We ran DFT-HSE06 on KBiSSe [R3m, #160] and found that its lattice constant a is 4.196 Å and its lattice constant c is 22.73 Å.
When a (100) film of YMn2GeSi (about 8 Å thick, with Fe for the outermost Mn) is calculated with DFT-HSE06, the density of states within about 0.2 eV of the Fermi level is 0.428 states/eV per atom, the spin polarisation near the Fermi level is 18.46 % and the largest spin moment on one atom is 3.443 μB.
When Ni15AgB8 [Imm2, #44] is calculated with DFT-r2SCAN, the lattice constant a is 7.078 Å, the lattice constant b is 8.541 Å and the lattice constant c is 7.003 Å.
We ran DFT-r2SCAN on the (10-10) surface plane of RbTlI2 [R-3m, #166] (5.8 Å film) and found that its mean distance to the nearest neighbour is 3.318 Å and its shortest distance between two atoms is 3.087 Å.